First-principles data

At the DD-PBE0 on HSE06 geometries level, a C_i center in α-Al2O3 (charge +1, spin 1/2, about C1 symmetry, nucleus: Al with 6 O at 1.84 to 2.03 Å, 2.5 Å from the atom with the most spin) (remark: this charge is never the stable one) shows a quadrupole coupling constant C_Q(²⁷Al) of 3.39 MHz and a spin density integrated over the atom's Voronoi cell of 0.005 electrons.